First-principles data

r2SCAN+rVV10 gives the Ba₂PbB₆O₁₂ (101̄4) surface (space group R3̄, #148) a specific surface energy of 0.5 J/m². r²SCAN predicts that the Li₂AcRh₃ (101̄1) surface (space group P6/mmm, #191) has a specific surface energy of 1.1 J/m². r²SCAN gives the (0001) surface of AcMgSi (space group P63/mmc) a specific surface energy of 0.8 J/m². r²SCAN predicts that the (11-20) surface of YCo3B2 (space group P6/mmm) has a specific surface energy of 2.8 J/m². r²SCAN predicts that the BaPt₂Al₂ (001) surface (space group I4/mmm, #139) (alternate slab termination) has a specific surface energy of 1.0 J/m². r²SCAN predicts that the Hf₂CSe (0001) surface (space group P6₃/mmc, #194) (alternate slab termination) has a specific surface energy of 2.0 J/m². r²SCAN gives the (001) surface of ZrVSi (space group P4/nmm) a specific surface energy of 2.1 J/m². r2SCAN+rVV10 predicts that the SrAuBi (101̄3) surface (space group P6₃mc, #186) has a specific surface energy of 0.8 J/m². r2SCAN+rVV10 gives the K₃Ir₄Sn₄ (110) surface (space group I4̄3m, #217) a specific surface energy of 0.9 J/m². r2SCAN+rVV10 predicts that the TiPtIn (331) surface (space group F4̄3m, #216) has a specific surface energy of 1.4 J/m². GGA-PBE predicts that the (101) surface of NaAuGe (space group Imm2) has a specific surface energy of 0.6 J/m². GGA-PBE predicts that the BaPt (101̄0) surface (space group P6₃/mmc, #194) has a specific surface energy of 0.5 J/m².